First-principles data

Compound & Symmetry & Case & Theory & Remark & Result \\
\hline
Cu & - & $\mathrm{Si_{Cu}}$, 1 in every 27 substituted & PBEsol & - & DOS within ~0.4 eV of E$_F$ 0.310 states/eV per atom \\
SnGe$_2$Se$_2$Te(11-20) surface & P3m1 & 4.2 Å thick film & r2SCAN & doubtful: it includes the strain energy of another functional's geometry & surface energy 0.2 J m-2 \\
HfTiSi$_4$ (hafnium titanium silicide) & F222 & $\mathrm{Nb_{Ti}}$, 1 in every 6 substituted & PET-MAD-S 1.6 (machine-learned potential) & - & energy of substitution -0.2 eV \\
Y$_2$Sc$_3$N$_5$ (yttrium scandium nitride) & Immm & (010) surface plane, 7.0 Å thick film & PBEsol & - & surface energy 1.2 J m-2 \\
ScTiN2 & P3m1 & - & MS2 & - & DOS within ~0.4 eV of E$_F$ 0.262 states/eV per atom \\
Ti$_2$GeSi$_3$ & C2 & - & PBE & - & DOS within ~0.2 eV of E$_F$ 0.376 states/eV per atom \\
MoWSe$_3$Te & P3m1 & neutral $\mathrm{Mo_{W}}$ (next to 3 Se and 3 Te), 36-atom simulation cell & rev-vdW-DF2 & - & theoretical largest energy gap near the Fermi level 0.338 eV; theoretical energy of the lowest unoccupied state relative to the highest occupied state 0.338 eV \\
PbSn3O8 & Cmmm & (010) surface, 10.4 Å film & PBE+D3(BJ) & - & E$_{vac}$ − E$_{CBM}$ 7.0 eV \\
CuSnO$_2$ (copper tin oxide) & P4mm & - & LDA & - & ΔH$_f$ -0.9 eV per atom \\
Sc-In compound Sc$_2$In & P6$_3$/mmc & - & PBEsol & - & atomic volume 22 Å3/atom \\
SnSi7 & R3m & neutral Sn vacancy, 32-atom cell & vdW-DF & doubtful: the moment doesn't fit the electron count, so bands are partly filled on this k-mesh & net spin magnetization integrated over the cell 0.957 μB; largest single-site spin moment (m$_{max}$) 0.230 μB \\
PdPtGeSi(100) surface & Pmn2$_1$ & 7.2 Å thick film & LDA & doubtful: it includes the strain energy of another functional's geometry & surface energy 1.6 J m-2 \\
HfScB4 & Immm & - & PBEsol & - & atomic volume 10 Å3/atom \\
Au-Ag compound Au$_3$Ag$_2$ & - & film, in (001) orientation,, slab thickness ca. 7 Å, Miller indices {110} referred to the underlying cubic lattice & PBE & - & workfunction 3.9 eV \\
W14TaMo & I-42m & - & r2SCAN & - & atomic volume 16 Å3/atom \\
YScInN$_3$ (yttrium scandium indium nitride) & P3m1 & $\mathrm{Pb_{In}}$, 1 in every 4 substituted & mBJ & - & net spin magnetization integrated over the cell 0.959 μB; largest single-site spin moment (m$_{max}$) 0.213 μB \\
NaCl-type AlAs(001) surface & - & 13.1 Å thick film & PBEsol & - & workfunction 4.7 eV \\
In$_3$GaN$_4$ (indium gallium nitride) & P3m1 & - & PBE & - & lattice parameter a 3.486 Å; unit-cell parameter c 11.35 Å \\
FeNiB$_2$ (iron nickel boride) & Amm2 & (010) surface plane, 7.3 Å thick film & PBE & - & mean distance to the closest neighbouring atom 1.934 Å; height difference between the highest and lowest nuclei in the film 5.800 Å; shortest interatomic distance d$_{min}$ 1.734 Å \\
Sn$_3$Ge$_3$SeS$_2$Te$_3$(010) surface & Cm & 18.6 Å thick film & PBE & - & E$_{vac}$ − E$_{CBM}$ 4.0 eV \\
SnGe$_5$Si$_2$ & P3m1 & - & r2SCAN & - & DOS within ~0.4 eV of E$_F$ 0.059 states/eV per atom \\
B2 RuTi(110) surface & Pm-3m & 10.9 Å thick film & r2SCAN & doubtful: it includes the strain energy of another functional's geometry & surface energy 2.8 J m-2 \\
ferroelectric orthorhombic HfO$_2$(100) surface & - & 5.2 Å thick film & PET-OMAD-S (machine-learned potential) & - & surface energy 1.3 J m-2 \\
Be$_3$La$_2$As$_4$ (beryllium lanthanum arsenide) & P-6m2 & - & PBEsol & - & atomic volume 24 Å3/atom \\
CdZnSnO4 & Pmma & neutral Sn vacancy, 28-atom cell & WC & doubtful: the moment doesn't fit the electron count, so bands are partly filled on this k-mesh & net spin magnetization integrated over the cell 3.75 μB; largest single-site spin moment (m$_{max}$) 0.803 μB \\
YSc & P-6m2 & (11-20) surface, 10.3 Å film & PBE & doubtful: it includes the strain energy of another functional's geometry & surface energy 1.2 J m-2 \\
SnGeSe$_2$ & Pmc2$_1$ & two-dimensional (2D) nanosheet, 1-layer & rev-vdW-DF2 & doubtful & IP 4.9 eV \\
SnSi$_4$C$_5$ & R3m & $\mathrm{As_{C}}$ (site 2 of 5), 1 in every 15 substituted & HSE06 & - & theoretical largest energy gap near the Fermi level 1.579 eV; theoretical energy of the lowest unoccupied state relative to the highest occupied state 0.000 eV \\
Al-Cu compound AlCu & - & film, in (110) orientation,, around 14 Å in thickness & PBEsol & doubtful & DOS within ~0.2 eV of E$_F$ 0.343 states/eV per atom \\
Y3Ga4AlN8 & C222 & - & PBEsol & - & directionally averaged hole effective mass (harmonic mean) 0.466 m_e \\
Pd$_4$Ba$_2$P$_2$SbAs & I4mm & - & MS2 & doubtful: it includes the strain energy of another functional's geometry & mixing energy relative to BaPd$_2$PAs and BaPd$_2$PSb in the P4mm structure 8.225 meV per atom \\
Al$_3$AsSb$_2$ & Cm & neutral $\mathrm{Al_{Sb}}$, 30-atom supercell at -1% (001) epitaxial strain & HSE06 & doubtful & net spin magnetization integrated over the cell 0.000 μB \\